- NbTaSb2 [Imm2, no. 44]: DFT-PBE V/N 21.7 A^3/atom